First-principles data

Ga3InP3As (Cm), -2% biaxial strain in the (001) plane; DFT-PBEsol; maximum distance from Ga to its first-shell neighbors 2.459 Å; out-of-plane strain ε⊥ for the (001) orientation 1.582 %